Relaxed structures from a DFT study of a neutral Bi atom on Si's site in clean Si(001)-2×1, strained by +3.0% in its plane

They can include metastable forms and reference structures, such as a clean host or a free molecule. Learned potentials proposed many of the starting structures, and made any amorphous part.

A slab (BiH32Si223, net moment 1 μB), relaxed in r2SCAN+rVV10 with the first 64 atoms held:
256
Lattice="15.836 0 0 0 15.836 0 0 0 30" pbc="T T F"
H 1.154 1.98 6
H 2.805 1.98 6
H 5.113 1.98 6
H 6.764 1.98 6
H 9.072 1.98 6
H 10.723 1.98 6
H 13.031 1.98 6
H 14.682 1.98 6
H 1.154 5.939 6
H 2.805 5.939 6
H 5.113 5.939 6
H 6.764 5.939 6
H 9.072 5.939 6
H 10.723 5.939 6
H 13.031 5.939 6
H 14.682 5.939 6
H 1.154 9.898 6
H 2.805 9.898 6
H 5.113 9.898 6
H 6.764 9.898 6
H 9.072 9.898 6
H 10.723 9.898 6
H 13.031 9.898 6
H 14.682 9.898 6
H 1.154 13.857 6
H 2.805 13.857 6
H 5.113 13.857 6
H 6.764 13.857 6
H 9.072 13.857 6
H 10.723 13.857 6
H 13.031 13.857 6
H 14.682 13.857 6
Si 0 1.98 6.942
Si 3.959 1.98 6.942
Si 7.918 1.98 6.942
Si 11.877 1.98 6.942
Si 0 5.939 6.942
Si 3.959 5.939 6.942
Si 7.918 5.939 6.942
Si 11.877 5.939 6.942
Si 0 9.898 6.942
Si 3.959 9.898 6.942
Si 7.918 9.898 6.942
Si 11.877 9.898 6.942
Si 0 13.857 6.942
Si 3.959 13.857 6.942
Si 7.918 13.857 6.942
Si 11.877 13.857 6.942
Si 0 0 8.273
Si 3.959 0 8.273
Si 7.918 0 8.273
Si 11.877 0 8.273
Si 0 3.959 8.273
Si 3.959 3.959 8.273
Si 7.918 3.959 8.273
Si 11.877 3.959 8.273
Si 0 7.918 8.273
Si 3.959 7.918 8.273
Si 7.918 7.918 8.273
Si 11.877 7.918 8.273
Si 0 11.877 8.273
Si 3.959 11.877 8.273
Si 7.918 11.877 8.273
Si 11.877 11.877 8.273
Si 1.979 0 9.597
Si 5.938 0 9.604
Si 9.897 0 9.597
Si 13.856 0.001 9.604
Si 1.98 3.959 9.597
Si 5.939 3.959 9.604
Si 9.898 3.959 9.598
Si 13.857 3.959 9.604
Si 1.979 7.918 9.597
Si 5.938 7.918 9.604
Si 9.897 7.918 9.597
Si 13.856 7.918 9.605
Si 1.98 11.877 9.597
Si 5.939 11.877 9.604
Si 9.898 11.877 9.597
Si 13.857 11.876 9.604
Si 1.98 1.979 10.923
Si 5.939 1.979 10.935
Si 9.898 1.979 10.923
Si 13.857 1.98 10.936
Si 1.98 5.938 10.922
Si 5.939 5.938 10.935
Si 9.897 5.938 10.922
Si 13.857 5.938 10.935
Si 1.98 9.898 10.922
Si 5.939 9.897 10.935
Si 9.897 9.898 10.923
Si 13.856 9.897 10.936
Si 1.979 13.857 10.922
Si 5.939 13.857 10.934
Si 9.898 13.857 10.922
Si 13.857 13.857 10.931
Si 0.008 1.979 12.258
Si 3.952 1.979 12.257
Si 7.926 1.979 12.258
Si 11.869 1.979 12.258
Si 0.008 5.938 12.257
Si 3.952 5.939 12.256
Si 7.925 5.938 12.257
Si 11.869 5.938 12.257
Si 0.008 9.898 12.257
Si 3.952 9.898 12.256
Si 7.925 9.898 12.257
Si 11.869 9.898 12.258
Si 0.006 13.856 12.253
Si 3.952 13.857 12.256
Si 7.925 13.856 12.256
Si 11.871 13.857 12.254
Si 3.952 -0.001 13.586
Si 7.932 -0.001 13.586
Si 0.008 3.959 13.587
Si 3.946 3.959 13.584
Si 7.927 3.958 13.586
Si 11.863 3.959 13.586
Si 0.013 7.917 13.584
Si 3.951 7.919 13.585
Si 7.931 7.918 13.584
Si 11.868 7.918 13.585
Si 0.006 11.879 13.583
Si 3.947 11.878 13.584
Si 7.926 11.877 13.586
Si 11.866 11.88 13.583
Si 0.011 15.834 13.583
Si 11.871 15.834 13.584
Si 13.861 -0.001 14.891
Si 1.978 3.958 14.939
Si 5.935 3.957 14.888
Si 9.894 3.958 14.94
Si 13.852 3.958 14.89
Si 1.983 7.919 14.938
Si 5.941 7.92 14.889
Si 9.899 7.918 14.938
Si 13.86 7.918 14.888
Si 1.976 11.882 14.933
Si 5.934 11.88 14.89
Si 9.897 11.882 14.935
Si 13.853 11.878 14.889
Si 1.981 15.831 14.934
Si 5.943 15.833 14.891
Si 9.903 15.83 14.935
Si 5.941 1.979 16.207
Si 13.855 1.98 16.209
Si 5.939 5.938 16.204
Si 13.853 5.939 16.205
Si 5.938 9.9 16.207
Si 13.855 9.897 16.205
Si 5.941 13.855 16.214
Si 13.857 13.856 16.209
Si 1.973 1.973 16.271
Si 9.906 1.972 16.272
Si 1.978 5.939 16.279
Si 9.898 5.94 16.28
Si 1.971 9.904 16.268
Si 9.905 9.903 16.269
Si 1.983 13.856 16.28
Si 9.896 13.856 16.282
Si 3.99 1.962 17.559
Si 7.89 1.963 17.561
Si 11.916 1.979 17.575
Si 15.798 1.978 17.572
Si 4.002 5.938 17.57
Si 7.875 5.939 17.571
Si 11.914 5.941 17.573
Si 15.794 5.939 17.568
Si 3.986 9.915 17.559
Si 7.889 9.914 17.559
Si 11.916 9.896 17.57
Si 15.796 9.9 17.568
Si 4 13.857 17.579
Si 7.88 13.855 17.581
Si 11.914 13.855 17.571
Si 15.802 13.856 17.569
Si 3.997 -0.001 18.912
Si 4 3.943 18.879
Si 7.919 3.944 18.88
Si 11.937 3.964 18.9
Si 15.794 3.962 18.897
Si 3.965 7.934 18.88
Si 7.883 7.934 18.879
Si 11.91 7.919 18.902
Si 15.758 7.918 18.893
Si 4.028 11.879 18.912
Si 7.892 11.876 18.912
Si 11.938 11.874 18.896
Si 15.802 11.877 18.898
Si 7.854 15.834 18.913
Si 11.906 15.833 18.899
Si 15.775 15.834 18.897
Si 1.961 0.003 20.121
Si 1.989 3.965 20.121
Si 9.927 3.954 20.141
Si 1.94 7.922 20.116
Si 9.885 7.922 20.133
Si 1.998 11.872 20.121
Si 9.924 11.872 20.129
Si 9.878 15.833 20.126
Si 5.966 3.784 20.243
Si 5.92 8.095 20.246
Si 13.872 3.968 20.339
Si 13.833 7.92 20.345
Si 13.874 11.874 20.329
Si 13.837 15.828 20.328
Si 5.967 11.891 20.356
Si 5.92 15.818 20.365
Si 1.993 1.98 21.408
Si 9.912 1.97 21.416
Si 1.92 5.943 21.405
Si 9.956 5.942 21.413
Si 1.96 9.897 21.408
Si 9.908 9.896 21.419
Si 1.996 13.861 21.414
Si 9.901 13.853 21.41
Si 13.827 1.973 21.687
Si 13.848 5.945 21.727
Si 13.846 9.904 21.711
Si 5.963 13.848 21.738
Si 13.824 13.85 21.701
Si 5.958 1.945 21.763
Si 5.959 9.939 21.762
Bi 5.965 5.938 21.863
Si 8.084 1.893 22.945
Si 0.086 1.963 22.865
Si 3.825 2.089 22.93
Si 11.765 2.055 22.921
Si 11.78 5.855 22.942
Si 0.086 6.053 22.945
Si 0.098 9.796 22.919
Si 3.816 9.966 22.921
Si 11.764 9.998 22.919
Si 3.853 13.753 22.916
Si 11.745 13.759 22.925
Si 0.092 13.871 22.878
Si 8.062 13.948 22.932
Si 8.08 9.801 22.951
Si 3.567 5.823 23.107
Si 8.348 6.068 23.142
Si 0.985 3.991 23.641
Si 1.015 11.836 23.612
Si 8.938 11.882 23.607
Si 10.886 15.829 23.611
Si 9.031 3.912 23.706
Si 10.932 7.937 23.65
Si 2.846 7.96 23.708
Si 3.131 15.831 23.723
Si 0.85 0.002 23.922
Si 3.232 11.863 24.242
Si 11.267 3.937 24.311
Si 0.618 7.943 24.328
Si 11.164 11.875 24.288
Si 8.661 15.831 24.297
Si 3.175 3.888 24.41
Si 8.731 8.01 24.455

A slab (BiH32Si223, net moment 3 μB), relaxed in r2SCAN+rVV10 with the first 64 atoms held:
256
Lattice="15.836 0 0 0 15.836 0 0 0 30" pbc="T T F"
H 1.154 1.98 6
H 2.805 1.98 6
H 5.113 1.98 6
H 6.764 1.98 6
H 9.072 1.98 6
H 10.723 1.98 6
H 13.031 1.98 6
H 14.682 1.98 6
H 1.154 5.939 6
H 2.805 5.939 6
H 5.113 5.939 6
H 6.764 5.939 6
H 9.072 5.939 6
H 10.723 5.939 6
H 13.031 5.939 6
H 14.682 5.939 6
H 1.154 9.898 6
H 2.805 9.898 6
H 5.113 9.898 6
H 6.764 9.898 6
H 9.072 9.898 6
H 10.723 9.898 6
H 13.031 9.898 6
H 14.682 9.898 6
H 1.154 13.857 6
H 2.805 13.857 6
H 5.113 13.857 6
H 6.764 13.857 6
H 9.072 13.857 6
H 10.723 13.857 6
H 13.031 13.857 6
H 14.682 13.857 6
Si 0 1.98 6.942
Si 3.959 1.98 6.942
Si 7.918 1.98 6.942
Si 11.877 1.98 6.942
Si 0 5.939 6.942
Si 3.959 5.939 6.942
Si 7.918 5.939 6.942
Si 11.877 5.939 6.942
Si 0 9.898 6.942
Si 3.959 9.898 6.942
Si 7.918 9.898 6.942
Si 11.877 9.898 6.942
Si 0 13.857 6.942
Si 3.959 13.857 6.942
Si 7.918 13.857 6.942
Si 11.877 13.857 6.942
Si 0 0 8.273
Si 3.959 0 8.273
Si 7.918 0 8.273
Si 11.877 0 8.273
Si 0 3.959 8.273
Si 3.959 3.959 8.273
Si 7.918 3.959 8.273
Si 11.877 3.959 8.273
Si 0 7.918 8.273
Si 3.959 7.918 8.273
Si 7.918 7.918 8.273
Si 11.877 7.918 8.273
Si 0 11.877 8.273
Si 3.959 11.877 8.273
Si 7.918 11.877 8.273
Si 11.877 11.877 8.273
Si 1.98 0.002 9.595
Si 5.938 0 9.605
Si 9.898 0.001 9.597
Si 13.857 0 9.605
Si 1.979 3.959 9.596
Si 5.938 3.959 9.605
Si 9.897 3.959 9.598
Si 13.857 3.959 9.605
Si 1.98 7.918 9.596
Si 5.938 7.918 9.605
Si 9.898 7.918 9.598
Si 13.857 7.918 9.605
Si 1.979 11.875 9.595
Si 5.938 11.877 9.605
Si 9.897 11.877 9.597
Si 13.857 11.877 9.605
Si 1.98 1.981 10.922
Si 5.937 1.98 10.936
Si 9.897 1.98 10.924
Si 13.858 1.98 10.936
Si 1.979 5.938 10.921
Si 5.937 5.939 10.936
Si 9.897 5.938 10.924
Si 13.858 5.938 10.936
Si 1.98 9.896 10.922
Si 5.938 9.897 10.936
Si 9.898 9.897 10.923
Si 13.858 9.897 10.936
Si 1.98 13.856 10.914
Si 5.937 13.856 10.935
Si 9.898 13.857 10.921
Si 13.858 13.857 10.935
Si 0.01 1.98 12.258
Si 3.949 1.981 12.258
Si 7.924 1.979 12.258
Si 11.87 1.98 12.258
Si 0.01 5.938 12.257
Si 3.949 5.939 12.257
Si 7.924 5.938 12.258
Si 11.87 5.938 12.258
Si 0.01 9.896 12.258
Si 3.95 9.897 12.258
Si 7.925 9.897 12.257
Si 11.87 9.898 12.257
Si 0.014 13.857 12.251
Si 3.945 13.856 12.251
Si 7.926 13.856 12.255
Si 11.869 13.857 12.255
Si 7.924 -0.002 13.585
Si 11.865 -0.001 13.584
Si 0.016 3.96 13.587
Si 3.947 3.961 13.588
Si 7.927 3.959 13.587
Si 11.871 3.959 13.588
Si 0.011 7.916 13.588
Si 3.943 7.917 13.587
Si 7.925 7.918 13.587
Si 11.865 7.919 13.585
Si 0.021 11.88 13.58
Si 3.944 11.88 13.582
Si 7.931 11.878 13.584
Si 11.871 11.879 13.585
Si 0.015 15.833 13.582
Si 3.938 15.833 13.58
Si 1.977 0 14.945
Si 1.982 3.96 14.947
Si 5.937 3.959 14.893
Si 9.899 3.957 14.936
Si 13.865 3.959 14.891
Si 1.977 7.917 14.947
Si 5.932 7.918 14.889
Si 9.895 7.92 14.938
Si 13.855 7.918 14.889
Si 1.983 11.877 14.945
Si 5.935 11.884 14.879
Si 9.901 11.879 14.937
Si 13.87 11.885 14.878
Si 5.926 15.828 14.878
Si 9.895 15.834 14.937
Si 13.86 15.829 14.879
Si 5.919 1.966 16.193
Si 13.872 1.968 16.193
Si 5.933 5.941 16.214
Si 13.859 5.94 16.212
Si 5.925 9.907 16.192
Si 13.874 9.909 16.19
Si 5.934 13.856 16.204
Si 13.863 13.857 16.205
Si 1.979 1.981 16.289
Si 9.895 1.979 16.275
Si 1.979 5.939 16.29
Si 9.896 5.937 16.273
Si 1.981 9.896 16.289
Si 9.899 9.9 16.276
Si 1.981 13.856 16.286
Si 9.898 13.857 16.28
Si 7.858 1.96 17.545
Si 11.932 1.961 17.545
Si 7.862 9.918 17.547
Si 11.938 9.918 17.545
Si 3.995 1.976 17.584
Si 15.797 1.976 17.581
Si 3.996 5.94 17.587
Si 7.884 5.939 17.57
Si 11.909 5.933 17.568
Si 15.796 5.942 17.584
Si 4.001 9.899 17.58
Si 15.797 9.899 17.58
Si 4 13.855 17.578
Si 7.875 13.858 17.567
Si 11.922 13.856 17.566
Si 15.798 13.858 17.578
Si 11.945 -0.001 18.893
Si 7.81 3.935 18.866
Si 11.941 3.933 18.874
Si 3.996 3.959 18.914
Si 15.759 3.96 18.908
Si 4.03 7.922 18.916
Si 7.854 7.941 18.869
Si 11.981 7.937 18.86
Si 15.799 7.921 18.919
Si 3.999 11.877 18.909
Si 7.848 11.882 18.897
Si 11.916 11.881 18.899
Si 15.77 11.878 18.907
Si 4.026 15.829 18.913
Si 7.879 15.834 18.898
Si 15.803 15.832 18.916
Si 9.866 3.706 19.97
Si 9.927 8.168 19.966
Si 1.951 3.956 20.113
Si 2.002 7.925 20.137
Si 1.961 11.878 20.119
Si 9.877 11.913 20.105
Si 2.003 15.832 20.138
Si 9.918 15.803 20.103
Si 5.965 0.002 20.348
Si 13.87 0.007 20.343
Si 13.835 11.88 20.346
Si 5.919 3.955 20.371
Si 13.831 3.953 20.371
Si 5.967 7.919 20.367
Si 13.869 7.912 20.363
Si 5.924 11.88 20.351
Si 9.901 1.889 21.434
Si 1.978 1.985 21.413
Si 1.976 5.932 21.399
Bi 9.898 5.938 21.389
Si 1.995 9.917 21.427
Si 9.894 9.986 21.429
Si 1.996 13.839 21.427
Si 9.897 13.858 21.405
Si 5.947 1.973 21.737
Si 13.852 1.974 21.741
Si 5.959 9.9 21.729
Si 13.821 9.897 21.718
Si 5.963 13.862 21.723
Si 13.82 13.865 21.712
Si 5.911 5.94 21.759
Si 13.884 5.933 21.764
Si 3.838 1.894 22.922
Si 11.749 1.892 22.934
Si 0.125 2.082 22.927
Si 8.047 2.054 22.941
Si 0.152 5.829 22.928
Si 3.807 6.026 22.921
Si 3.862 9.808 22.919
Si 11.738 9.817 22.942
Si 0.086 9.905 22.899
Si 8.052 9.982 22.932
Si 8.056 13.765 22.925
Si 0.084 13.851 22.894
Si 3.867 13.95 22.916
Si 11.735 13.958 22.928
Si 7.875 5.862 23.179
Si 11.918 6.014 23.18
Si 1.024 0.03 23.619
Si 2.948 3.953 23.621
Si 1.028 7.89 23.624
Si 10.871 11.89 23.622
Si 8.928 15.826 23.628
Si 10.921 3.954 23.706
Si 8.876 7.92 23.708
Si 3.169 11.88 23.738
Si 0.825 11.88 23.968
Si 3.251 0.001 24.262
Si 11.156 0.002 24.303
Si 8.659 3.912 24.338
Si 0.727 3.952 24.291
Si 3.253 7.921 24.272
Si 11.138 7.961 24.348
Si 8.643 11.879 24.29

A slab (BiH32Si223, net moment 3 μB), relaxed in r2SCAN+rVV10 with the first 64 atoms held:
256
Lattice="15.836 0 0 0 15.836 0 0 0 30" pbc="T T F"
H 1.154 1.98 6
H 2.805 1.98 6
H 5.113 1.98 6
H 6.764 1.98 6
H 9.072 1.98 6
H 10.723 1.98 6
H 13.031 1.98 6
H 14.682 1.98 6
H 1.154 5.939 6
H 2.805 5.939 6
H 5.113 5.939 6
H 6.764 5.939 6
H 9.072 5.939 6
H 10.723 5.939 6
H 13.031 5.939 6
H 14.682 5.939 6
H 1.154 9.898 6
H 2.805 9.898 6
H 5.113 9.898 6
H 6.764 9.898 6
H 9.072 9.898 6
H 10.723 9.898 6
H 13.031 9.898 6
H 14.682 9.898 6
H 1.154 13.857 6
H 2.805 13.857 6
H 5.113 13.857 6
H 6.764 13.857 6
H 9.072 13.857 6
H 10.723 13.857 6
H 13.031 13.857 6
H 14.682 13.857 6
Si 0 1.98 6.942
Si 3.959 1.98 6.942
Si 7.918 1.98 6.942
Si 11.877 1.98 6.942
Si 0 5.939 6.942
Si 3.959 5.939 6.942
Si 7.918 5.939 6.942
Si 11.877 5.939 6.942
Si 0 9.898 6.942
Si 3.959 9.898 6.942
Si 7.918 9.898 6.942
Si 11.877 9.898 6.942
Si 0 13.857 6.942
Si 3.959 13.857 6.942
Si 7.918 13.857 6.942
Si 11.877 13.857 6.942
Si 0 0 8.273
Si 3.959 0 8.273
Si 7.918 0 8.273
Si 11.877 0 8.273
Si 0 3.959 8.273
Si 3.959 3.959 8.273
Si 7.918 3.959 8.273
Si 11.877 3.959 8.273
Si 0 7.918 8.273
Si 3.959 7.918 8.273
Si 7.918 7.918 8.273
Si 11.877 7.918 8.273
Si 0 11.877 8.273
Si 3.959 11.877 8.273
Si 7.918 11.877 8.273
Si 11.877 11.877 8.273
Si 1.979 0.002 9.595
Si 5.938 0 9.605
Si 9.897 0 9.597
Si 13.857 0 9.605
Si 1.98 3.959 9.596
Si 5.938 3.959 9.605
Si 9.898 3.959 9.598
Si 13.857 3.959 9.605
Si 1.979 7.918 9.596
Si 5.938 7.918 9.605
Si 9.897 7.918 9.598
Si 13.857 7.918 9.605
Si 1.98 11.875 9.595
Si 5.938 11.877 9.605
Si 9.898 11.876 9.597
Si 13.857 11.877 9.605
Si 1.98 1.981 10.922
Si 5.938 1.98 10.936
Si 9.898 1.98 10.923
Si 13.858 1.98 10.936
Si 1.98 5.939 10.921
Si 5.937 5.938 10.936
Si 9.897 5.939 10.924
Si 13.858 5.938 10.936
Si 1.979 9.896 10.922
Si 5.937 9.897 10.936
Si 9.897 9.897 10.924
Si 13.858 9.897 10.936
Si 1.98 13.857 10.914
Si 5.937 13.857 10.935
Si 9.897 13.857 10.921
Si 13.858 13.856 10.935
Si 0.01 1.98 12.258
Si 3.949 1.98 12.258
Si 7.925 1.979 12.258
Si 11.87 1.979 12.257
Si 0.01 5.938 12.257
Si 3.949 5.939 12.257
Si 7.925 5.938 12.258
Si 11.87 5.939 12.258
Si 0.01 9.897 12.258
Si 3.949 9.897 12.258
Si 7.924 9.897 12.258
Si 11.87 9.898 12.258
Si 0.014 13.856 12.251
Si 3.945 13.857 12.251
Si 7.926 13.856 12.255
Si 11.869 13.857 12.255
Si 7.93 -0.001 13.584
Si 11.871 -0.001 13.585
Si 0.011 3.96 13.588
Si 3.943 3.961 13.587
Si 7.925 3.959 13.587
Si 11.865 3.959 13.586
Si 0.016 7.916 13.587
Si 3.947 7.917 13.588
Si 7.927 7.918 13.587
Si 11.871 7.918 13.588
Si 0.015 11.879 13.581
Si 3.938 11.881 13.58
Si 7.925 11.878 13.585
Si 11.865 11.879 13.583
Si 0.021 15.833 13.579
Si 3.944 15.834 13.582
Si 1.982 0 14.945
Si 1.977 3.96 14.946
Si 5.932 3.959 14.889
Si 9.895 3.957 14.938
Si 13.855 3.959 14.889
Si 1.982 7.917 14.947
Si 5.937 7.918 14.893
Si 9.899 7.92 14.936
Si 13.865 7.918 14.891
Si 1.977 11.877 14.945
Si 5.926 11.885 14.878
Si 9.895 11.879 14.937
Si 13.86 11.884 14.878
Si 5.935 15.829 14.879
Si 9.901 15.833 14.937
Si 13.87 15.828 14.878
Si 5.925 1.97 16.191
Si 13.874 1.968 16.19
Si 5.934 5.936 16.214
Si 13.859 5.937 16.212
Si 5.919 9.911 16.192
Si 13.872 9.909 16.193
Si 5.934 13.856 16.205
Si 13.863 13.856 16.205
Si 1.981 1.981 16.289
Si 9.899 1.977 16.277
Si 1.979 5.938 16.29
Si 9.896 5.94 16.273
Si 1.979 9.896 16.289
Si 9.895 9.898 16.275
Si 1.981 13.857 16.286
Si 9.898 13.856 16.28
Si 7.862 1.96 17.547
Si 11.938 1.958 17.546
Si 7.858 9.918 17.545
Si 11.932 9.914 17.545
Si 4.001 1.977 17.579
Si 15.796 1.979 17.58
Si 3.996 5.937 17.587
Si 7.884 5.939 17.57
Si 11.909 5.943 17.568
Si 15.796 5.936 17.585
Si 3.996 9.901 17.583
Si 15.796 9.902 17.581
Si 3.999 13.858 17.578
Si 7.875 13.855 17.567
Si 11.922 13.856 17.567
Si 15.798 13.856 17.578
Si 3.999 0 18.909
Si 15.77 -0.001 18.906
Si 7.854 3.936 18.869
Si 11.98 3.939 18.861
Si 4.03 3.954 18.916
Si 15.799 3.956 18.919
Si 3.996 7.918 18.914
Si 7.81 7.942 18.866
Si 11.941 7.943 18.874
Si 15.758 7.918 18.907
Si 4.026 11.883 18.913
Si 7.88 11.879 18.898
Si 11.946 11.877 18.893
Si 15.803 11.881 18.916
Si 7.848 15.831 18.897
Si 11.916 15.832 18.899
Si 9.927 3.708 19.967
Si 9.866 8.171 19.97
Si 1.961 0 20.118
Si 2.002 3.952 20.137
Si 1.95 7.925 20.11
Si 2.003 11.881 20.138
Si 9.919 11.91 20.103
Si 9.877 15.801 20.105
Si 5.965 11.875 20.347
Si 13.87 11.87 20.344
Si 13.835 15.833 20.347
Si 5.967 3.958 20.367
Si 13.869 3.965 20.364
Si 5.919 7.922 20.371
Si 13.831 7.923 20.371
Si 5.924 15.833 20.35
Si 9.894 1.891 21.43
Si 1.994 1.959 21.428
Si 1.976 5.947 21.396
Bi 9.897 5.938 21.39
Si 1.977 9.894 21.415
Si 9.901 9.988 21.435
Si 1.995 13.876 21.425
Si 9.898 13.854 21.405
Si 5.96 1.976 21.729
Si 13.82 1.98 21.719
Si 5.949 9.903 21.737
Si 13.85 9.903 21.742
Si 13.82 13.848 21.713
Si 5.965 13.851 21.722
Si 5.912 5.937 21.76
Si 13.884 5.944 21.764
Si 8.052 1.893 22.932
Si 0.085 1.97 22.901
Si 3.863 2.069 22.919
Si 11.738 2.061 22.944
Si 3.807 5.851 22.92
Si 0.153 6.047 22.926
Si 0.123 9.794 22.929
Si 8.047 9.821 22.942
Si 3.84 9.982 22.922
Si 11.748 9.986 22.935
Si 3.868 13.768 22.912
Si 11.735 13.757 22.928
Si 0.085 13.864 22.895
Si 8.057 13.947 22.924
Si 11.918 5.864 23.181
Si 7.875 6.014 23.18
Si 1.031 3.985 23.62
Si 2.948 7.925 23.623
Si 1.017 11.846 23.62
Si 8.927 11.885 23.629
Si 10.87 15.824 23.624
Si 3.169 -0.002 23.743
Si 8.876 3.956 23.707
Si 10.92 7.924 23.707
Si 0.824 15.832 23.976
Si 3.245 11.878 24.248
Si 3.253 3.956 24.274
Si 0.725 7.923 24.292
Si 8.658 7.964 24.342
Si 11.155 11.876 24.303
Si 8.641 15.833 24.292
Si 11.138 3.916 24.351
